According to optB88-vdW//rev-vdW-DF2, breakdown of CHCHCHCHC already adsorbed on platinum (111) into CHCHCHC* and CH* (remark: not checked against measurements) has a ΔrE for separately adsorbed species of -0.03 eV.
According to HSE06 ΔSCF on r2SCAN+rVV10 geometries, a C atom (bonded to 3 H and C) of intact adsorbed EtSH on pristine bixbyite-type In2O3(111) (coverage 0.56 × 10¹⁴ cm⁻²) (remark: not checked against measurements; at best metastable, as a reacted form is lower) has a C 1s binding energy shift relative to C bonded to 3 H and C in gas-phase ethanethiol of -0.29 eV.